Computed values

At the DFT-HSE06 level, Sr4Li4Cu3AgO8 (Pm) shows a formation energy of -1.74 eV per atom. According to DFT-HSE06, a neutral vacancy on the nitrogen sublattice (V_N) (site 1 of 4) in Ti5NbC2N4 (P3m1) (48-atom cell, from the pure elements) (remark: doubtful: it includes the strain energy of another functional's geometry) has a formation energy of 1.95 eV. At the DFT-r2SCAN level, In2Ga2Al2P3N3 (Pmm2) shows a volume of 16.7 Å³ per atom. At the LAK level, ZrCo5NiSi6 (Cmm2) (remark: doubtful: it includes the strain energy of another functional's geometry) shows an energy of mixing from ZrCo6Si6 and ZrNi6Si6 in the P6/mmm structure of 15.84 meV/atom. At the DFT-HSE06 level, a neutral vacancy on the magnesium sublattice (V_Mg) in SrMg2H6 (strontium magnesium hydride) (P4/mmm) (72-atom cell) (remark: doubtful: the moment doesn't fit the electron count, so bands are partly filled on this k-mesh) shows a calculated widest gap near the Fermi level of 1.788 eV, a calculated gap between filled and empty levels of 0.000 eV, a net spin moment of the cell of 1 μB and a largest spin moment on one atom of 0.347 μB. At the SG4 level, the (110) surface of Nb4Ru5Ni (C2/m) (8.0 Å film) shows a calculated band gap of 0.00 eV. According to DFT-HSE06, the (110) face of intermetallic Ti4Ta4W3 (C2/m) (13.4 Å film) has a density of states within about 0.2 eV of the Fermi level of 0.779 states/eV per atom. According to DFT-HSE06, a titanium-for-chromium substitution (Ti_Cr) (8-fold site) in Cr4VTe8 (chromium vanadium telluride) (P-3m1) (1 in 8) has a substitution energy of -1.22 eV.